C15 Laves phase BaRh₂; r2SCAN; ΔHf -0.2 eV per atom